Formula, Space group, Case, Functional, γ_surf [J/m^2]
NbW9, "P2/m, no. 10", (11-2) surface plane, r²SCAN, 3.43
MnFe4CoRh2, "P4/nmm, no. 129", (001) surface plane, r²SCAN, 2.02
In4GaN5, "P21, no. 4", (100) surface plane, r²SCAN, 1.63
MnFeCoPt, F-43m, (110) surface, r²SCAN, 1.99
olivine-type cadmium orthogermanate, -, (100) surface plane, r²SCAN, 0.82
CaErIr2, P4/mmm, (114) surface, r²SCAN, 1.48
Hf2Ta4N3, "P42/mnm, no. 136", (201) surface plane, r²SCAN, 2.62
HfNi4Be2Si2, "P4/mmm, no. 123", "(111) surface plane, no spin", r²SCAN, 2.25